Calculated properties

[Fe(HP2O7)(OH)(H2O)3]⁻ in aqueous solution, octahedral, sextet, ligand bound by 2 phosphoryl O, protonated at phosphoryl O; ligand, in any protonation state: pyrophosphate by B3LYP-D4/C-PCM with no outer waters -> shortest bond length from Fe to the ligand's phosphoryl O 1.947 Å, longest bond length from Fe to the ligand's phosphoryl O 2.004 Å, iron–hydroxide bond length 1.869 angstrom, minimum Fe–O(H2O) bond distance 2.154 angstrom, longest Fe–O(H2O) bond 2.202 angstrom